First-principles data

| compound | system | theory | remark | DSS [MHz] | unsigned ZFS E value (electron spin dipolar term only) [MHz] |
|---|---|---|---|---|---|
| zinc-blende SiC | pair made of a carbon-on-silicon antisite defect and a silicon monovacancy, 3C polytype, charge state -1, S = 3/2, approximately Cs symmetry | DD-PBE0 on HSE06 geometries | such values missed their lab check; not corrected for spin contamination; values under 150 MHz may be the supercell's | -345 | 95 |